First-principles data

compound & system & theory & remark & result \\
\hline
the gas-phase dissociative electron attachment e⁻ + CF2ClCF2Cl → CF2ClCFCl⁻ (as loosely held pieces) + F & parent molecule: 1,2-dichlorotetrafluoroethane & CCSD(T)//ωB97X-D3(BJ) & not checked against measurements & 0 K thermochemical threshold energy 2.37 eV \\
pristine W(110) & reaction Ru(EtCp)2 → Ru(EtCp)* + EtCp* (Ru(EtCp)2 = bis(ethylcyclopentadienyl)ruthenium) at a full inhibitor layer of pyridine (bound by pyridine → C5H4N* + ½ H2; 4.7 per nm²), less one molecule per cell,, A = 1.48 nm², P = 10 Pa & transition-state theory on rev-vdW-DF2//r²SCAN+rVV10 & not checked against measurements; a product has no bond to the surface, and might desorb; a spectator ligand has slipped on or left its metal; from a constrained structure, not a true saddle; the inhibitors move aside, over an unknown barrier; the true top may be higher; with estimated vibrations & log10 of the site-normalized net reaction rate in s⁻¹ at 150 °C, with competing channels neglected -21.4; log10 of the site-normalized net reaction rate in s⁻¹ at 250 °C, with competing channels neglected -17.7; log10 of the site-normalized net reaction rate in s⁻¹ at 350 °C, with competing channels neglected -15.1 \\